Calculated properties

r²SCAN+rVV10 with HSE06 band edges gives a MoSe2/HfS2 van der Waals heterostructure a conduction-band offset (MoSe2 minus HfS2) of 1.02 eV.

r²SCAN+rVV10 gives Fm-3m TiN(100) on Cmc21 Al4CO4(010) a shortest nearest-neighbour distance across the interface of 2.00 Å and an interface dipole potential of -1.50 eV.

r²SCAN+rVV10 with HSE06 band edges predicts that a cubic MgSe2(100)/monoclinic TaON(11-1) stack has a valence-band offset (MgSe2 minus TaON) of 1.48 eV and a conduction-band offset (MgSe2 minus TaON) of 1.06 eV.

r²SCAN+rVV10 with HSE06 band edges gives a tetragonal AgLaOS(102)/cubic MgO(100) stack a valence-band offset (AgLaOS minus MgO) of 1.67 eV and a conduction-band offset (AgLaOS minus MgO) of -2.63 eV.